When FePd7 [P6_3/mmc] is calculated with DFT-r2SCAN, the formation energy is -0.1 eV/atom.